formula & symmetry & functional & remark & energy relative to the composition-weighted average of NbAsI and NbAsBr in their Cm forms [meV per atom] \\
\hline
Nb3As3IBr2 & Cm & MACE-MPA-0 (machine-learned potential) & doubtful: the cell and its end members may not have kept one structure & 31.16 \\